Calculations on gold replacing vanadium (Au_V) in divanadium nitride (V2N) (P-31m) with optB86b-vdW on r2SCAN geometries (remark: not checked against measurements) yield a heat of solution of gold (references: bulk Au and bulk V) of 4.34 eV.

Calculations on S substituting for Si at the coincidence interface of Si-terminated NiSi2(111) with Ta-terminated WC-type TaN(0001) (one solute atom per 0.88 nm², matched at 7:12 surface cells, rotated by 10.9°, TaN strained by -1% and -1%) with RPBE (remark: not checked against measurements; an idealized interface, with no sites tried inside the TaN) yield a min E_seg vs. substitutional solute in bulk NiSi2 (E_seg < 0: segregation favored) of -1.21 eV.

With r2SCAN+rVV10, we obtain for the band of the Ge-H stretch of GeH bonded to three Si (one mode per cell) at the reacting site after the step NH3(g) → NH2* + H* (at neighbouring atoms of two dimers in one row (bare Ge and bare Ge)) on (2×1) reconstruction of clean Si(001) (2.4 nm² cell) (remark: the product may have lower forms) a harmonic normal-mode frequency of 2104 1/cm, a fundamental frequency in the Morse oscillator model of 2024 1/cm and a harmonic freq. (deuterated, H → D) of 1498 1/cm.

With RPBE ΔSCF on r2SCAN+rVV10 geometries, we obtain for a surface Rh atom (bonded to 9 Rh, and to N and Hf of the adsorbate; 0.3 Å above the adsorbate-free surface's top heavy atom; one of 2 alike) beside intact adsorbed HfCp(NMe2)3 on pristine Rh(111) (coverage 1.01 per nm²) (remark: its lab check passed, but had no case like this; partly dissociated, with a bond stretched by over 18%) a Rh 3d5/2 binding energy (referenced to the Fermi level, calibrated to one measured line) of 307.12 eV and an E_B(Rh 3d5/2) − E_B(substrate Rh 3d5/2) of -0.10 eV.

With r2SCAN+rVV10, we obtain for the reaction Si-O + NH3 → Si-NH2 + H-O of one molecule with one Si-O bond in amorphous Hf2Si2O5N2 (at one 1.61 Å bond picked for a low transition state, with the attacked Si bonded to 3 O and 1 N, and the leaving O to 1 Si and 1 Hf at an angle of 166° to the bond, in the product) (remark: a learned potential made the glass; other bonds change too; the attacked bond doesn't fully break) a net Bader charge of the silicon atom under attack of 3.20 e, an AIM charge on the departing oxygen atom of -1.44 e, a Bader effective charge of the N atom originating from the molecule of -1.56 e and a Bader charge of the transferred hydrogen of 0.62 e.

With HSE06 on r2SCAN geometries, we obtain for an O atom (bonded to 2 Ga and 1 Zn at 1.83 to 2.03 Å) in amorphous In-Ga-Zn oxide (In:Ga:Zn = 2:3:1) (defect-free, quenched sample 3) (remark: such values missed their lab check; a learned potential made the glass) a nuclear quadrupole coupling constant C_Q of ¹⁷O of 6.01 MHz.

With rev-vdW-DF2 with HSE06 band edges, we obtain for interstitial Pt in BiSbTe3 (P2/m) (an ordered alloy, with the pure elements as reservoirs) (remark: an unsure finite-size correction; a lower state may be missing; not checked against measurements) a defect formation enthalpy with the Fermi energy at midgap of 0.65 eV and a preferred defect charge q with the electron chemical potential at mid-gap of 0.00 e.

With r2SCAN on an unrelaxed geometry taken from a crystal, we obtain for gaseous Mn(C9H9S)(CO)3 (from the crystal with space group P21/m, 2 formula units per primitive cell) a S = 1 state energy relative to S = 0 of 162 kJ mol⁻¹ and a S = 2 state energy relative to S = 0 of 438 kJ mol⁻¹.

With ωB97M-V/SMD//B3LYP-D4, we obtain for the aqueous cleavage of the Si-O bond of Si(OH)3-OH by water (helped by HF) (3 further explicit waters, etchant at 1 mol/L, associative path) (remark: this method missed its lab check; the change with temperature is unreliable) a Gibbs free energy barrier at 80 °C (largest rise from the reactants or any preceding minimum) of 94.8 kJ mol⁻¹ and a decadic logarithm of the Eyring–Polanyi rate per bond in s⁻¹ at 80 °C with etchant at 1 mol dm⁻³ of -1.2.

With HSE06, we obtain for magnesium replacing boron (Mg_B) in boron nitride (BN) (F-43m) (net spin 2 μB at charge +1 and 1 μB at charge 0) (remark: the carrier changes its orbital on the way; such barriers missed their lab check, and real ones can be far lower) a classical hole capture barrier at charge 0 from the configuration coordinate diagram of 0.05 eV.

Calculations on an O atom (neighbours Ga at 1.80 Å (which has 4 O), Ga at 1.88 Å (4 O), In at 2.14 Å (5 O)) in amorphous mixed oxide of indium, gallium and zinc in the atomic proportions 2:2:1 (defect-free, quenched sample 6, 1 eV broadening, energy scale calibrated to ZnO's measured peak) with r2SCAN with a full core hole (remark: such values missed their lab check; a learned potential made the glass) yield an O K-edge absorption onset at a cross section of 0.25 Mb of 532.47 eV, an E_centroid (O K-edge XAS, 528–548 eV) of 538.75 eV, a 1st peak energy in O K-XANES (of 4 peaks) of 535.9 eV, an O K-edge absorption peak energy (2nd of 4 peaks) of 538.1 eV, an O K-edge photoabsorption peak location (no. 3 of 4) of 543.2 eV and a 4th peak energy in O K-XANES (of 4 peaks) of 544.9 eV.

Calculations on silicon replacing oxygen (Si_O) in alpha-alumina (charge +4, Si relaxed off the site, like an interstitial beside a vacancy) with r2SCAN + T-matrix (remark: not checked against measurements; the defect's scattering is probably a little low; a charged defect's resonance can depend on the cell's size) yield a lowest-lying phonon scattering resonance frequency, phase-shift derived, sharp or broad of 3.9 THz.

With PBE0-D3(BJ)/SMD//B3LYP-D4, we obtain for HF2⁻-mediated Si-Si bond rupture of SiF3-SiH2PH2 in aqueous solution, a cluster model of n-type (P-doped) Si (3 further explicit waters, etchant at 1 mol/L, associative path) (remark: this method missed its lab check) a Gibbs free energy of the first intermediate (adduct) relative to the separated reactants at 25 °C of -13.2 kJ mol⁻¹, a Gibbs free energy of TS2 (Si–F bond formation with H transfer) relative to the separated reactants at 25 °C of 12.1 kJ mol⁻¹, a ΔG(separated reactants → adduct Int2) at 25 °C of 0.9 kJ mol⁻¹, a ΔG(TS3) vs. separated reactants, Si–Si bond breaking, T = 25 °C of 45.2 kJ mol⁻¹, a G(Int3) − G(separated reactants) at 25 °C (Int3: bond cleaved, new group on the centre) of 25.9 kJ mol⁻¹ and a Gibbs free energy change from the separated reactants to the product complex at 25 °C of -121.9 kJ mol⁻¹.

Calculations on the reaction Al-O-H* + TiCl4 → Al-O-TiCl3* + HCl (next cycle's ligand exchange; following O-H* + AlMe3 → O-AlMe2* + CH4 and then O-AlMe2* + H2O → O-AlMe(OH)* + CH4 and then O-AlMe(OH)* + H2O → O-Al(OH)2* + CH4; the grafted Al is bonded to one O and one OH of the surface) on (101) surface of α-cristobalite SiO2 with 4.9 Q³ silanols per nm² (1.63 nm² cell) with r2SCAN+rVV10 (remark: the starting surface has a lower form; charges from the smooth valence density) yield an atoms-in-molecules (Bader) charge on the reacting oxygen in the activated complex of -1.33 e, an atoms-in-molecules (Bader) charge on the reacting hydrogen in the activated complex of 0.56 e, an atoms-in-molecules (Bader) charge on the reacting titanium in the activated complex of 2.08 e and an atoms-in-molecules (Bader) charge on the reacting chlorine in the activated complex of -0.62 e.

With HSE06, we obtain for lithium replacing zinc neighboring sulfur replacing oxygen (Li_Zn–S_O) in wurtzite zinc oxide (P63mc) (charge 0, spin 1/2, about Cs symmetry, nucleus: S with 3 Zn at 2.28 to 2.30 Å and 1 Li at 2.43 Å, part of the defect and with the most spin) (remark: this charge is never the stable one; the isotropic part lacks core polarization) a ³³S Fermi contact hyperfine coupling of 17.4 MHz and a b(³³S) [A∥ = a + 2b] of 62.1 MHz.

Calculations on an O atom (bonded to 4 In; 2.78 Å from the defect) (the lower in shift of 2 such) at an O vacancy (charge 0; the missing O was bonded to 4 In; nearest metals In at 1.8 Å, In at 1.9 Å, In at 1.9 Å, In at 3.6 Å and In at 3.7 Å) in amorphous mixed oxide of indium, gallium and zinc in the atomic proportions 5:1:3 with r2SCAN (remark: not checked against measurements; a learned potential made the glass; with the core hole its sign may differ) yield an initial-state O 1s core-level binding energy shift relative to the O average in the defect-free film of 0.04 eV and an initial-state chemical shift of the O 1s XPS binding energy from the same atom's defect-free value of 0.13 eV.